Calculated properties

According to LDA, P2Pd2Y (space group I4/mmm, #139) has an E_form of -1.06 eV/atom.

According to r2SCAN+rVV10, CaO5Zn4 (space group P3m1, #156) has an E_form of -1.88 eV/atom.

At the r2SCAN+rVV10 level, SrB2S4 (space group P21/c) shows a net magnetization of 0.00 μ_B/atom.

According to r2SCAN+U, O4ScTiV (space group P4322, #95) has a V/N of 11.7 Å³ per atom.

According to r2SCAN+rVV10, GaLiS4Zn2 (space group I-42m, #121) has a bulk modulus B of 66 GPa.

At the r²SCAN level, the (100) surface of InNZr3 (space group Pm-3m, #221) shows a surface energy γ of 1.45 J m⁻².

At the r²SCAN level, C2Hf3In (space group P63/mmc, #194) shows a net magnetization of 0.00 μ_B/atom.

According to r²SCAN, Ag8CoCu8Ge8Hg7S32 (space group I-4, #82) has a maximum atomic magnetic moment μ_max of 2.34 Bohr magnetons, a magnetization of 0.00 T and an energy change from FM to the most stable non-FM ordering of -1 meV per magnetic atom.

At the r2SCAN+rVV10 level, AuBa8Bi5 (space group I-4, #82) shows a density ρ of 6.65 g/cm3, a formation energy with respect to competing phases of 11 meV/atom and an E_coh of 3.60 eV/atom.

According to r²SCAN, the (10-11) surface of Ta5Al3C (space group P63/mcm) has a surface energy γ of 2.67 J m⁻².

According to HSE06, CuF48Ge3S8 (space group C2/m, #12) has a calculated band gap Eg of 1.64 eV.

According to r²SCAN, the (001) surface of La5Cu4As4O4Cl2 (space group I4/mmm) has a vacuum work function of 5.00 eV.

According to r2SCAN+rVV10, BaCu2Pd3 (space group P6/mmm, #191) has a rigidity modulus of 48 GPa and a modulus of elasticity in tension of 127 GPa.

According to RPBE, the (102) surface of Cu6Si2Zr (space group P4/mmm, #123) has a vacuum work function of 4.16 eV.

At the r2SCAN+rVV10 level, InRhSc (space group P-62m, #189) shows a surface energy weighted by Wulff facet area fractions of 1.54 J m⁻², an ECS flatness of 1.17, an elongation of the crystal's equilibrium form of 1, a Wulff crystal sphericity of 0.96 and an energy of formation of a 5 nm nanocrystal of -0.541 eV/atom.

At the r²SCAN level, Ga2Sm5Te2 (space group Cmce, #64) shows a rigidity modulus of 30 GPa and a modulus of elasticity in tension of 78 GPa.

According to r2SCAN+rVV10, the (102) surface of Ba2In5P5 (space group Pnma) has a surface energy γ of 0.68 J m⁻².

At the r²SCAN level, Sb2Se2S (space group Pnma) shows a high-frequency dielectric constant ε∞ (r2SCAN) of 12.60.

According to r2SCAN+rVV10, the (100) surface of Ca3Al2N4 (space group C2/c) has a surface energy γ of 1.30 J m⁻².

At the r2SCAN+U level, Mn5O8 (space group C2/m, #12) shows a net magnetization of 0.00 μ_B/atom.

At the r²SCAN level, Cu6ScSi2 (space group P4/mmm, #123) shows a rigidity modulus of 48 GPa and a modulus of elasticity in tension of 129 GPa.

At the a search for surface states (r2SCAN) level, Lu3O7Sb (space group Cmcm, #63) shows a calculated Eg(surface, semilocal) of 2.51 eV.

At the r²SCAN level, the (001) surface of SrPrScO4 (space group P212121) (remark: 4f levels left out) shows an ionisation energy of 4.40 eV.

At the r²SCAN level, the (01-12) surface of SmAgO2 (space group R-3m) shows a surface energy γ of 0.72 J m⁻².

At the r²SCAN level, HgO7S2 (space group P21/c, #14) shows a rigidity modulus of 9 GPa and a modulus of elasticity in tension of 24 GPa.

At the r²SCAN level, the (116) surface of Al2Ta (space group I41/amd, #141) shows a vacuum work function of 4.58 eV.

At the r²SCAN level, the (100) surface of CInMn3 (space group Pm-3m, #221) (remark: on the Mn2C side of (100), next to Mn) shows a r2SCAN dissociative adsorption energy of CH4 (adjacent fragments) of 0.89 eV.

At the r²SCAN level, BNZr3 (space group Cmcm, #63) shows a bulk modulus B of 175 GPa.

According to PBEsol, the (01-18) surface of V5Ga2C3 (space group R-3m) has a vacuum work function of 3.86 eV.

According to r²SCAN, the (11-20) surface of Pt9Ag17Hg (space group R3m) has a vacuum work function of 4.51 eV.

At the r²SCAN level, the (100) surface of N8NbZr7 (space group Fm-3m, #225) shows a surface energy γ of 1.56 J m⁻².

According to r2SCAN0, O28OsSc8Si7 (space group Cm, #8) has an E_form of -3.33 eV/atom.